DFT results

Calculations on Pb(BF4)F (P-42_1m) with r2SCAN yield a volume of 14 Å³ per atom.
Calculations on the Sc-Zr-Nb-Co compound ScZr2NbCo2 (Fmm2) with PBEsol yield a formation energy of -0.2 eV per atom.
With LDA, we obtain for KHgBi (I41md) a magnetic moment of 0.0 μB per atom.
With PBEsol, quasi-harmonic to first order, we obtain for the lithium lutetium oxide LiLuO2 (Pnma) a mean linear thermal expansion at 300 K by PBEsol of 9.8 10⁻⁶/K, a mean linear thermal expansion from 300 to 1000 K by PBEsol of 11.6 10⁻⁶/K, a mean Grüneisen parameter at 300 K by PBEsol of 1.34, a thermal pressure coefficient at 300 K by PBEsol of 3.76 MPa/K, a thermal expansion along a at 300 K by PBEsol of 5.0 10⁻⁶/K and a thermal expansion along b at 300 K by PBEsol of 12.2 10⁻⁶/K.
Calculations on HgBO2 (P-1) with the learned potential PET-MAD, at its own relaxed structure and not DFT's yield a volume, as a learned potential alone relaxes it of 15.48 Å³ per atom, a formation energy, as a learned potential alone relaxes it of -1.696 eV per atom and an energy above rivals, as a learned potential alone relaxes it of 19 meV per atom.
With r²SCAN+U, we obtain for Cs2ZnGeO4 (I-4) a volume of 18 Å³ per atom.
Calculations on the yttrium aluminum silicide Y2AlSi2 (Immm) with r2SCAN yield a lowest plasma frequency of any direction of 3.11 eV, a highest plasma frequency of any direction of 5.10 eV, a root-mean-square Fermi velocity of 5.20 10⁵ m/s, a resistivity times mean free path of 17.7 10⁻¹⁶ Ω m², a resistivity times mean free path, along the best axis of 11.8 10⁻¹⁶ Ω m² and a resistivity times mean free path, along the worst axis of 26.1 10⁻¹⁶ Ω m².
Calculations on the iron chromium bromide FeCr2Br6 (Cc) with r²SCAN+U+rVV10 yield a volume of 26 Å³ per atom.
With r²SCAN+U, we obtain for the potassium copper manganese fluoride KCuMnF7 (Imma) a magnetic moment of 0.0 μB per atom.
With r2SCAN, we obtain for the Gd-Pd-Pb compound GdPd2Pb (Fm-3m) a bulk modulus of 103 GPa.
With r²SCAN+rVV10, we obtain for KOH·H2O (Pmm2) a formation energy of -1.3 eV per atom. Experiment gives KOH(H2O) (phase not stated) a formation enthalpy of -179.6 kcal/mol (298 K).
With PBE+U, we obtain for Fe3O4 (Imma) a calculated least direct gap of 0.68 eV.